First-principles data

Crystal & Symmetry & Case & Method & Remark & Result \\
\hline
4H-silicon carbide & - & F dopant on a C site (FC), 4H phase, 1×10²⁰ cm⁻³ of off-center F_C(h) in the -1 charge state, without electron-phonon scattering & PBEsol (partly with r2SCAN force constants) + T-matrix and Boltzmann transport & the same calculation in r2SCAN missed its lab check on dopants that give free carriers; the defect's scattering is probably a little low; from a small supercell, whose images affect the defect strongly & mean phonon scattering rate at 2 THz due solely to defect-induced IFC changes 0.97 ns⁻¹; mean phonon scattering rate at 3 THz due solely to defect-induced IFC changes 6.5 ns⁻¹; mean phonon scattering rate at 4 THz due solely to defect-induced IFC changes 37 ns⁻¹; mean phonon scattering rate at 6 THz due solely to defect-induced IFC changes 230 ns⁻¹; mean phonon scattering rate at 8 THz due solely to defect-induced IFC changes 170 ns⁻¹; mean phonon scattering rate at 12 THz due solely to defect-induced IFC changes 120 ns⁻¹ \\
MgO & Fm-3m & Ce on Mg's site, charge +2, no free-carrier scattering, 1e20 defects/cm³ & PBEsol (partly with r2SCAN force constants) + T-matrix and Boltzmann transport & the same calculation in r2SCAN missed its lab check on dopants that give free carriers; the defect's scattering is probably a little low & mean phonon scattering rate at 2 THz due solely to defect-induced IFC changes 0.34 ns⁻¹; mean phonon scattering rate at 3 THz due solely to defect-induced IFC changes 2.0 ns⁻¹; mean phonon scattering rate at 4 THz due solely to defect-induced IFC changes 7.0 ns⁻¹; mean phonon scattering rate at 6 THz due solely to defect-induced IFC changes 58 ns⁻¹; mean phonon scattering rate at 8 THz due solely to defect-induced IFC changes 140 ns⁻¹; mean phonon scattering rate at 12 THz due solely to defect-induced IFC changes 240 ns⁻¹ \\
corundum-type gallium oxide & - & Zr dopant on a Ga site (ZrGa), defect charge +1, concentration 1e20 cm⁻³, carrier-phonon scattering not included & PBEsol (partly with r2SCAN force constants) + T-matrix and Boltzmann transport & the same calculation in r2SCAN missed its lab check on dopants that give free carriers; the defect's scattering is probably a little low & mean phonon scattering rate at 1.5 THz due solely to defect-induced IFC changes 0.51 ns⁻¹; mean phonon scattering rate at 2 THz due solely to defect-induced IFC changes 1.9 ns⁻¹; mean phonon scattering rate at 3 THz due solely to defect-induced IFC changes 25 ns⁻¹; mean phonon scattering rate at 4 THz due solely to defect-induced IFC changes 60 ns⁻¹; mean phonon scattering rate at 6 THz due solely to defect-induced IFC changes 29 ns⁻¹; mean phonon scattering rate at 8 THz due solely to defect-induced IFC changes 92 ns⁻¹ \\
gallium arsenide (GaAs) & - & interstitial F (F(i)), defect charge -1, concentration 1e20 cm⁻³, carrier-phonon scattering not included & HSE06 (partly with r2SCAN force constants) + T-matrix and Boltzmann transport & the same calculation in r2SCAN missed its lab check on dopants that give free carriers; the defect's scattering is probably a little low & mean phonon scattering rate at 0.5 THz due solely to defect-induced IFC changes 0.060 ns⁻¹; mean phonon scattering rate at 1 THz due solely to defect-induced IFC changes 18 ns⁻¹; mean phonon scattering rate at 1.5 THz due solely to defect-induced IFC changes 16 ns⁻¹; mean phonon scattering rate at 2 THz due solely to defect-induced IFC changes 35 ns⁻¹; mean phonon scattering rate at 3 THz due solely to defect-induced IFC changes 38 ns⁻¹; mean phonon scattering rate at 4 THz due solely to defect-induced IFC changes 7.8 ns⁻¹ \\
zinc-blende boron nitride & - & Sn dopant on a B site (SnB), defect charge +1, concentration 1e20 cm⁻³, carrier-phonon scattering not included & r2SCAN + T-matrix and Boltzmann transport & this method missed its lab check on dopants that give free carriers; the defect's scattering is probably a little low & mean phonon scattering rate at 3 THz due solely to defect-induced IFC changes 0.16 ns⁻¹; mean phonon scattering rate at 4 THz due solely to defect-induced IFC changes 0.54 ns⁻¹; mean phonon scattering rate at 6 THz due solely to defect-induced IFC changes 3.5 ns⁻¹; mean phonon scattering rate at 8 THz due solely to defect-induced IFC changes 16 ns⁻¹; mean phonon scattering rate at 12 THz due solely to defect-induced IFC changes 170 ns⁻¹; mean phonon scattering rate at 16 THz due solely to defect-induced IFC changes 130 ns⁻¹ \\
zinc-blende InAs & F-43m & Mg on In's site, charge -1, no free-carrier scattering, 1e20 defects/cm³ & r2SCAN + T-matrix and Boltzmann transport & this method missed its lab check on dopants that give free carriers; the defect's scattering is probably a little low; the change in the bonds probably reaches beyond the atoms calculated; the host's gap nearly or wholly closes in this functional & mean phonon scattering rate at 0.5 THz due solely to defect-induced IFC changes 0.030 ns⁻¹; mean phonon scattering rate at 1 THz due solely to defect-induced IFC changes 1.0 ns⁻¹; mean phonon scattering rate at 1.5 THz due solely to defect-induced IFC changes 12 ns⁻¹; mean phonon scattering rate at 2 THz due solely to defect-induced IFC changes 9.5 ns⁻¹ \\
aluminum nitride (AlN) & - & interstitial P (P(i)), defect charge -1, concentration 1e20 cm⁻³, carrier-phonon scattering not included & PBEsol (partly with r2SCAN force constants) + T-matrix and Boltzmann transport & the same calculation in r2SCAN missed its lab check on dopants that give free carriers; the defect's scattering is probably a little low & mean phonon scattering rate at 2 THz due solely to defect-induced IFC changes 8.9 ns⁻¹; mean phonon scattering rate at 3 THz due solely to defect-induced IFC changes 190 ns⁻¹; mean phonon scattering rate at 4 THz due solely to defect-induced IFC changes 200 ns⁻¹; mean phonon scattering rate at 6 THz due solely to defect-induced IFC changes 180 ns⁻¹; mean phonon scattering rate at 8 THz due solely to defect-induced IFC changes 190 ns⁻¹; mean phonon scattering rate at 12 THz due solely to defect-induced IFC changes 150 ns⁻¹ \\
C & Fd-3m & Nb on C's site, charge -1, 2 unpaired electrons, no free-carrier scattering, 1e20 defects/cm³ & r2SCAN + T-matrix and Boltzmann transport & this method missed its lab check on dopants that give free carriers; leaves out scattering by the defect's spin or reorientation & mean phonon scattering rate at 4 THz due solely to defect-induced IFC changes 0.82 ns⁻¹; mean phonon scattering rate at 6 THz due solely to defect-induced IFC changes 5.1 ns⁻¹; mean phonon scattering rate at 8 THz due solely to defect-induced IFC changes 26 ns⁻¹; mean phonon scattering rate at 12 THz due solely to defect-induced IFC changes 320 ns⁻¹; mean phonon scattering rate at 16 THz due solely to defect-induced IFC changes 170 ns⁻¹; mean phonon scattering rate at 24 THz due solely to defect-induced IFC changes 120 ns⁻¹ \\
monoclinic zirconia & - & F dopant on an O site (FO), threefold-coordinated O site, +1 charge state, free-carrier scattering neglected, defect concentration 1×10²⁰ cm⁻³ & r2SCAN + T-matrix and Boltzmann transport & this method missed its lab check on dopants that give free carriers; the defect's scattering is probably a little low; the host's anharmonic force constants fit less well than usual & mean phonon scattering rate at 1.5 THz due solely to defect-induced IFC changes 0.20 ns⁻¹; mean phonon scattering rate at 2 THz due solely to defect-induced IFC changes 0.61 ns⁻¹; mean phonon scattering rate at 3 THz due solely to defect-induced IFC changes 4.6 ns⁻¹; mean phonon scattering rate at 4 THz due solely to defect-induced IFC changes 18 ns⁻¹; mean phonon scattering rate at 6 THz due solely to defect-induced IFC changes 41 ns⁻¹; mean phonon scattering rate at 8 THz due solely to defect-induced IFC changes 43 ns⁻¹ \\
zinc-blende BP & F-43m & Sb on B's site, charge +1, 1 unpaired electron, no free-carrier scattering, 1e20 defects/cm³ & HSE06 (partly with r2SCAN force constants) + T-matrix and Boltzmann transport & the same calculation in r2SCAN missed its lab check on dopants that give free carriers; leaves out scattering by the defect's spin or reorientation; from a small supercell, whose images affect the defect strongly & mean phonon scattering rate at 1.5 THz due solely to defect-induced IFC changes 0.13 ns⁻¹; mean phonon scattering rate at 2 THz due solely to defect-induced IFC changes 0.45 ns⁻¹; mean phonon scattering rate at 3 THz due solely to defect-induced IFC changes 3.0 ns⁻¹; mean phonon scattering rate at 4 THz due solely to defect-induced IFC changes 25 ns⁻¹; mean phonon scattering rate at 6 THz due solely to defect-induced IFC changes 100 ns⁻¹; mean phonon scattering rate at 8 THz due solely to defect-induced IFC changes 120 ns⁻¹ \\
ZnInGaO4 & R3m & V on Zn's site, ordered model, charge +3, no free-carrier scattering, 1e20 defects/cm³ & r2SCAN + T-matrix and Boltzmann transport & this method missed its lab check on dopants that give free carriers; the defect's scattering is probably a little low; the real, disordered material conducts heat much less well & mean phonon scattering rate at 0.5 THz due solely to defect-induced IFC changes 0.13 ns⁻¹; mean phonon scattering rate at 1 THz due solely to defect-induced IFC changes 2.4 ns⁻¹; mean phonon scattering rate at 1.5 THz due solely to defect-induced IFC changes 20 ns⁻¹; mean phonon scattering rate at 2 THz due solely to defect-induced IFC changes 200 ns⁻¹; mean phonon scattering rate at 3 THz due solely to defect-induced IFC changes 85 ns⁻¹; mean phonon scattering rate at 4 THz due solely to defect-induced IFC changes 120 ns⁻¹ \\
zinc oxide (ZnO) & - & As dopant on an O site (AsO), defect charge -1, concentration 1e20 cm⁻³, carrier-phonon scattering not included & r2SCAN + T-matrix and Boltzmann transport & this method missed its lab check on dopants that give free carriers; the defect's scattering is probably a little low & mean phonon scattering rate at 1.5 THz due solely to defect-induced IFC changes 6.6 ns⁻¹; mean phonon scattering rate at 2 THz due solely to defect-induced IFC changes 38 ns⁻¹; mean phonon scattering rate at 3 THz due solely to defect-induced IFC changes 58 ns⁻¹; mean phonon scattering rate at 4 THz due solely to defect-induced IFC changes 61 ns⁻¹ \\
cubic boron arsenide & F-43m & S dopant on an As site (SAs), defect charge +1, concentration 1e20 cm⁻³, carrier-phonon scattering not included & HSE06 (partly with r2SCAN force constants) + T-matrix and Boltzmann transport & the same calculation in r2SCAN missed its lab check on dopants that give free carriers & mean phonon scattering rate at 1.5 THz due solely to defect-induced IFC changes 0.0081 ns⁻¹; mean phonon scattering rate at 2 THz due solely to defect-induced IFC changes 0.024 ns⁻¹; mean phonon scattering rate at 3 THz due solely to defect-induced IFC changes 0.11 ns⁻¹; mean phonon scattering rate at 4 THz due solely to defect-induced IFC changes 0.53 ns⁻¹; mean phonon scattering rate at 6 THz due solely to defect-induced IFC changes 4.4 ns⁻¹; mean phonon scattering rate at 8 THz due solely to defect-induced IFC changes 25 ns⁻¹ \\
monoclinic hafnium oxide & - & Y dopant on a Hf site (YHf), defect charge -1, concentration 1e20 cm⁻³, carrier-phonon scattering not included & r2SCAN + T-matrix and Boltzmann transport & this method missed its lab check on dopants that give free carriers; the defect's scattering is probably a little low; the host's anharmonic force constants fit less well than usual & mean phonon scattering rate at 1.5 THz due solely to defect-induced IFC changes 0.64 ns⁻¹; mean phonon scattering rate at 2 THz due solely to defect-induced IFC changes 2.0 ns⁻¹; mean phonon scattering rate at 3 THz due solely to defect-induced IFC changes 9.4 ns⁻¹; mean phonon scattering rate at 4 THz due solely to defect-induced IFC changes 20 ns⁻¹; mean phonon scattering rate at 6 THz due solely to defect-induced IFC changes 28 ns⁻¹; mean phonon scattering rate at 8 THz due solely to defect-induced IFC changes 55 ns⁻¹ \\
bixbyite In2O3 & Ia-3 & Nb on In's site, C2-symmetric In site, charge +2, no free-carrier scattering, 1e20 defects/cm³ & PBEsol (partly with r2SCAN force constants) + T-matrix and Boltzmann transport & the same calculation in r2SCAN missed its lab check on dopants that give free carriers; the defect's scattering is probably a little low & mean phonon scattering rate at 0.5 THz due solely to defect-induced IFC changes 0.026 ns⁻¹; mean phonon scattering rate at 1 THz due solely to defect-induced IFC changes 0.41 ns⁻¹; mean phonon scattering rate at 1.5 THz due solely to defect-induced IFC changes 2.1 ns⁻¹; mean phonon scattering rate at 2 THz due solely to defect-induced IFC changes 8.0 ns⁻¹; mean phonon scattering rate at 3 THz due solely to defect-induced IFC changes 50 ns⁻¹; mean phonon scattering rate at 4 THz due solely to defect-induced IFC changes 59 ns⁻¹ \\
beta-silicon nitride & - & B dopant on a N site (BN), 2c position of the N sublattice (on the triad axis), uncharged, B displaced from the site on relaxation, 1E20 defects/cm3 & r2SCAN + T-matrix and Boltzmann transport & this method missed its lab check; this method makes the pure crystal's conductivity far too high & mean phonon scattering rate at 2 THz due solely to defect-induced IFC changes 0.36 ns⁻¹; mean phonon scattering rate at 3 THz due solely to defect-induced IFC changes 5.0 ns⁻¹; mean phonon scattering rate at 4 THz due solely to defect-induced IFC changes 5.2 ns⁻¹; mean phonon scattering rate at 6 THz due solely to defect-induced IFC changes 110 ns⁻¹; mean phonon scattering rate at 8 THz due solely to defect-induced IFC changes 100 ns⁻¹; mean phonon scattering rate at 12 THz due solely to defect-induced IFC changes 91 ns⁻¹ \\
zinc-blende GeSi & - & Mg dopant on a Ge site (MgGe), ordered configuration, charge state 0, spin S = 2/2, n_def = 1 × 10²⁰ cm⁻³ & PBEsol (partly with r2SCAN force constants) + T-matrix and Boltzmann transport & the same calculation in r2SCAN missed its lab check; leaves out scattering by the defect's spin or reorientation; the change in the bonds probably reaches beyond the atoms calculated; rough, as its electronic state depends on the k-points; the real, disordered material conducts heat much less well & mean phonon scattering rate at 0.5 THz due solely to defect-induced IFC changes 0.086 ns⁻¹; mean phonon scattering rate at 1 THz due solely to defect-induced IFC changes 1.6 ns⁻¹; mean phonon scattering rate at 1.5 THz due solely to defect-induced IFC changes 18 ns⁻¹; mean phonon scattering rate at 2 THz due solely to defect-induced IFC changes 150 ns⁻¹; mean phonon scattering rate at 3 THz due solely to defect-induced IFC changes 86 ns⁻¹; mean phonon scattering rate at 4 THz due solely to defect-induced IFC changes 80 ns⁻¹ \\
gallium nitride (GaN) & - & B dopant on a Ga site (BGa), charge state 0, 1×10²⁰ defects per cm³ & HSE06 (partly with r2SCAN force constants) + T-matrix and Boltzmann transport & the same calculation in r2SCAN missed its lab check; from a small supercell, whose images affect the defect strongly & mean phonon scattering rate at 1 THz due solely to defect-induced IFC changes 0.017 ns⁻¹; mean phonon scattering rate at 1.5 THz due solely to defect-induced IFC changes 0.088 ns⁻¹; mean phonon scattering rate at 2 THz due solely to defect-induced IFC changes 0.30 ns⁻¹; mean phonon scattering rate at 3 THz due solely to defect-induced IFC changes 1.9 ns⁻¹; mean phonon scattering rate at 4 THz due solely to defect-induced IFC changes 8.4 ns⁻¹; mean phonon scattering rate at 6 THz due solely to defect-induced IFC changes 39 ns⁻¹ \\
alpha-alumina & R-3c & Hf dopant on an Al site (HfAl), charge-neutral paramagnetic centers with 1 unpaired electron, N_def = 1×10^20 cm^-3 & PBEsol (partly with r2SCAN force constants) + T-matrix and Boltzmann transport & the same calculation in r2SCAN missed its lab check; leaves out scattering by the defect's spin or reorientation; the force constants are rough; sensitive to a small gap between the defect's levels & mean phonon scattering rate at 2 THz due solely to defect-induced IFC changes 0.37 ns⁻¹; mean phonon scattering rate at 3 THz due solely to defect-induced IFC changes 1.9 ns⁻¹; mean phonon scattering rate at 4 THz due solely to defect-induced IFC changes 6.2 ns⁻¹; mean phonon scattering rate at 6 THz due solely to defect-induced IFC changes 69 ns⁻¹; mean phonon scattering rate at 8 THz due solely to defect-induced IFC changes 97 ns⁻¹; mean phonon scattering rate at 12 THz due solely to defect-induced IFC changes 120 ns⁻¹ \\
germanium (Ge) & - & interstitial Cu (Cu(i)), defect charge +1, concentration 1e20 cm⁻³, carrier-phonon scattering not included & r2SCAN + T-matrix and Boltzmann transport & this method missed its lab check on dopants that give free carriers; rough, as an atom is too loosely held to be harmonic & mean phonon scattering rate at 0.5 THz due solely to defect-induced IFC changes 0.0052 ns⁻¹; mean phonon scattering rate at 1 THz due solely to defect-induced IFC changes 0.10 ns⁻¹; mean phonon scattering rate at 1.5 THz due solely to defect-induced IFC changes 1.0 ns⁻¹; mean phonon scattering rate at 2 THz due solely to defect-induced IFC changes 20 ns⁻¹; mean phonon scattering rate at 3 THz due solely to defect-induced IFC changes 36 ns⁻¹; mean phonon scattering rate at 4 THz due solely to defect-induced IFC changes 26 ns⁻¹ \\
indium phosphide (InP) & - & Ti dopant on an In site (TiIn), defect charge +1, concentration 1e20 cm⁻³, carrier-phonon scattering not included & HSE06 (partly with r2SCAN force constants) + T-matrix and Boltzmann transport & the same calculation in r2SCAN missed its lab check on dopants that give free carriers; the defect's scattering is probably a little low & mean phonon scattering rate at 0.5 THz due solely to defect-induced IFC changes 0.039 ns⁻¹; mean phonon scattering rate at 1 THz due solely to defect-induced IFC changes 0.96 ns⁻¹; mean phonon scattering rate at 1.5 THz due solely to defect-induced IFC changes 7.8 ns⁻¹; mean phonon scattering rate at 2 THz due solely to defect-induced IFC changes 26 ns⁻¹; mean phonon scattering rate at 3 THz due solely to defect-induced IFC changes 23 ns⁻¹ \\
rutile tin dioxide & P4_2/mnm & Nb dopant on a Sn site (NbSn), defect charge +1, concentration 1e20 cm⁻³, carrier-phonon scattering not included & r2SCAN + T-matrix and Boltzmann transport & this method missed its lab check on dopants that give free carriers; the defect's scattering is probably a little low; the change in the bonds probably reaches beyond the atoms calculated & mean phonon scattering rate at 1.5 THz due solely to defect-induced IFC changes 0.41 ns⁻¹; mean phonon scattering rate at 2 THz due solely to defect-induced IFC changes 4.1 ns⁻¹; mean phonon scattering rate at 3 THz due solely to defect-induced IFC changes 35 ns⁻¹; mean phonon scattering rate at 4 THz due solely to defect-induced IFC changes 35 ns⁻¹; mean phonon scattering rate at 6 THz due solely to defect-induced IFC changes 22 ns⁻¹; mean phonon scattering rate at 8 THz due solely to defect-induced IFC changes 66 ns⁻¹ \\
wurtzite beryllium oxide & - & B dopant on a Be site (BBe), charge state -1, off-center B, free-carrier scattering neglected, defect concentration 1×10²⁰ cm⁻³ & r2SCAN + T-matrix and Boltzmann transport & this method missed its lab check on dopants that give free carriers; the defect's scattering is probably a little low & mean phonon scattering rate at 3 THz due solely to defect-induced IFC changes 6.8 ns⁻¹; mean phonon scattering rate at 4 THz due solely to defect-induced IFC changes 48 ns⁻¹; mean phonon scattering rate at 6 THz due solely to defect-induced IFC changes 130 ns⁻¹; mean phonon scattering rate at 8 THz due solely to defect-induced IFC changes 140 ns⁻¹; mean phonon scattering rate at 12 THz due solely to defect-induced IFC changes 150 ns⁻¹; mean phonon scattering rate at 16 THz due solely to defect-induced IFC changes 170 ns⁻¹ \\
silicon (Si) & - & substitutional Pt atom (PtSi), q = +1, 1 unpaired spin, defect density 1e20 cm⁻³, without phonon-carrier scattering & PBEsol (partly with r2SCAN force constants) + T-matrix and Boltzmann transport & the same calculation in r2SCAN missed its lab check on dopants that give free carriers; leaves out scattering by the defect's spin or reorientation; rough, as its electronic state depends on the k-points & mean phonon scattering rate at 1 THz due solely to defect-induced IFC changes 2.8 ns⁻¹; mean phonon scattering rate at 1.5 THz due solely to defect-induced IFC changes 28 ns⁻¹; mean phonon scattering rate at 2 THz due solely to defect-induced IFC changes 320 ns⁻¹; mean phonon scattering rate at 3 THz due solely to defect-induced IFC changes 97 ns⁻¹; mean phonon scattering rate at 4 THz due solely to defect-induced IFC changes 120 ns⁻¹; mean phonon scattering rate at 6 THz due solely to defect-induced IFC changes 100 ns⁻¹ \\
gallium phosphide (GaP) & - & Na dopant on a Ga site (NaGa), defect charge -2, concentration 1e20 cm⁻³, carrier-phonon scattering not included & PBEsol (partly with r2SCAN force constants) + T-matrix and Boltzmann transport & the same calculation in r2SCAN missed its lab check on dopants that give free carriers; the defect's scattering is probably a little low & mean phonon scattering rate at 0.5 THz due solely to defect-induced IFC changes 0.089 ns⁻¹; mean phonon scattering rate at 1 THz due solely to defect-induced IFC changes 3.1 ns⁻¹; mean phonon scattering rate at 1.5 THz due solely to defect-induced IFC changes 230 ns⁻¹; mean phonon scattering rate at 2 THz due solely to defect-induced IFC changes 50 ns⁻¹; mean phonon scattering rate at 3 THz due solely to defect-induced IFC changes 71 ns⁻¹ \\